HSE gives the indium–cadmium complex (In_Ga–Cd_Ga) in wurtzite GaN [No. 186] (charge 0, spin 1/2, about Cs symmetry, nucleus: Ga with 4 N at 1.93 to 1.95 Å, 1.95 Å from the atom with the most spin, mean of 2 alike) (remark: the isotropic part lacks core polarization) an isotropic hyperfine parameter a(⁶⁹Ga) of -83.3 MHz and a ⁶⁹Ga anisotropic hyperfine parameter b (A∥ = a + 2b) of 1.26 MHz.